Computed values

| compound | symmetry | case | functional | total magnetic moment per atom [Bohr magnetons per atom] |
|---|---|---|---|---|
| FeCoNi(100) slab | C2/m | film thickness 17.8 Å | r²SCAN | 1.7 |